Yb₃Cu₄Si₄ [Immm]; r²SCAN; average volume per atom: 16.5 A^3/atom
UZrPN₂ [P3m1]; r²SCAN; average volume per atom: 15.5 A^3/atom
YV₂Co₂ [I4/mmm]; r²SCAN; average volume per atom: 15.4 A^3/atom
Pt2Ge [I4/mmm]; r²SCAN; average volume per atom: 16.6 A^3/atom
ScInS₂ [P6₃/mmc]; r²SCAN; average volume per atom: 22.5 A^3/atom
Co₂CuGe [I4/mmm]; r²SCAN; average volume per atom: 11.4 A^3/atom
Ca₂AuAl₇ [P4mm]; r²SCAN; average volume per atom: 20.4 A^3/atom
Mg3PtAl3Sn2 [P-62m]; r²SCAN; average volume per atom: 19.9 A^3/atom
Sc₆Sn₅ [Ibam]; r²SCAN; average volume per atom: 23.4 A^3/atom
Na₄ZnBr₆ [Cc]; r2SCAN+rVV10; average volume per atom: 30.1 A^3/atom
Sc₅RuRh₄ [P4/mmm]; r²SCAN; average volume per atom: 16.5 A^3/atom
Nb2WB2 [P4/mbm]; r²SCAN; average volume per atom: 12.3 A^3/atom